Os2Ge3 in Pbcn; DFT (r2SCAN); mean Os Bader volume 17.9 Å³; mean Ge Bader volume 13.7 Å³